Calculated properties

compound, space group, case, functional, remark, result
monoclinic ZrO2, "P2_1/c, #14", "oxygen divacancy, charge -1, spin 1/2, on the O site with 4 Zr at a mean 2.21 Å and the O site with 4 Zr at a mean 2.21 Å, about Ci symmetry", r²SCAN on HSE06 geometries, -, combined contribution of all oxygen atoms to the net spin magnetisation 0.23 electrons; combined contribution of all zirconium atoms to the net spin magnetisation 0.77 electrons
"methylated amorphous SiO2 as a model for SiOCH, with 2.8 Si–CH3 nm⁻² and 1.4 OH nm⁻²", -, "reaction Ru(tmm)(CO)3 → Ru(tmm)(CO)2* + CO (Ru(tmm)(CO)3 = tricarbonyl(trimethylenemethane)ruthenium) at a full inhibitor layer of 1,3-dimethylimidazol-2-ylidene (bound by IMe + H* → C5H9N2*; 0.7 per nm²), 1.45 nm² cell, gas at 10 Pa", transition-state theory on optB88-vdW//r²SCAN+rVV10, not checked against measurements; an unconfirmed saddle; one patch of a glass that a learned potential made; the slab may have a lower form; with estimated vibrations, "activation energy for reaction out of the adsorbed state from the Arrhenius equation at 250 °C 1.55 eV; lg(k/s⁻¹) for the reaction starting from the adsorbed state, 250 °C -1.9; decadic logarithm of the reverse reaction rate constant, k in s⁻¹, at 250 °C 9.1; log10 of the reaction probability per impingement at T = 250 °C -13.9"
amorphous InGaZnO4 (cooled at 270 K/ps), -, "O atom (bonded to 1 Ga and 3 Zn; 3.20 Å from the defect) at an O vacancy (charge +2; the missing O was bonded to 1 In, 1 Ga and 2 Zn; nearest metals Ga at 2.2 Å, In at 2.4 Å, Zn at 2.7 Å, Zn at 2.9 Å and Ga at 3.3 Å)", LAK on r²SCAN geometries, such values missed their lab check; a learned potential made the glass, nuclear quadrupole coupling constant C_Q of ¹⁷O -2.97 MHz
formation of SiHCl2* and Cl* from SiHCl3* on the Ni/Si-terminated NiSi(111) slab at an initial coverage of 2.6 Si* per nm², -, 1.16 nm² cell, RPBE//rev-vdW-DF2, -, "activation energy of the reverse reaction from the separately adsorbed products 2.15 eV; Ea,app (from the gas-phase reactant) 1.65 eV"
coherent epitaxial Ti layer on clean MgO(100), -, 3 monolayers, r²SCAN+rVV10, -, "electron work function 4.08 eV; minimum first-layer–substrate O distance 2.18 Å; abs(ms) per atom in the topmost layer, Hirshfeld partitioning 0.93 μ_B; d-band center of the top layer relative to the Fermi level 1.22 eV"
polar orthorhombic (Pca21) ZrO2 with Y on 6.25% of the cation sites and F on 3.12% of the anion sites, -, "stress-free, one quasi-random Zr30Y2O62F2 cell, uniform polarization reversal through the tetragonal structure", r²SCAN, the same calculation in r2SCAN+rVV10 missed its lab check; real films switch at far lower fields, "intrinsic switching field from the maximum slope of the energy path, forward 9.5 MV/cm; Ec (intrinsic, max. path slope, backward) 8.6 MV/cm"
α-AlF3(01-12) at the pentacoordinated surface site, -, "ligand transfer F* + SiHCl(CH3)2 → Cl* + SiHF(CH3)2, which hands Cl to a top Al atom (originally bonded to 5 F), 1.92 nm² cell", RPBE//r²SCAN+rVV10, r2SCAN+rVV10 missed its lab check on barriers, "energy barrier from the adsorbed state 0.77 eV; relative energy of the transition state, with the separated reactants as zero 0.72 eV; ETS − E_products(ads) 0.43 eV"
the reaction TaI2* + H* → TaI* + HI* on Al-terminated Al3Ta(110), -, -, harmonic transition-state theory on rev-vdW-DF2, "this method missed its lab check on barriers; no saddle, and the path may rise further", "log10 of the forward rate coefficient in s⁻¹ per surface site at 200 °C, for unit coverages of the reactants -7.8; log10 of the forward rate coefficient in s⁻¹ per surface site at 300 °C, for unit coverages of the reactants -4.1; log10 of the forward rate coefficient in s⁻¹ per surface site at 400 °C, for unit coverages of the reactants -1.6; log10 kb (s⁻¹ per site, unit coverages) at 300 °C 11.8"